Simulation summary

r²SCAN+rVV10 run on triclinic AuScF6 in P-1 finished: volume = 18.4 Å³/atom
GGA-PBE run on rhombohedral CsCoHfI7 in R3m finished: calculated band gap = 0.67 eV